First-principles data

According to DFT-PBEsol, a sheet of WSSe has a work function of 5.2 eV.
At the DFT-PBEsol level, a nanosheet of TaTe2 shows a work function of 4.9 eV.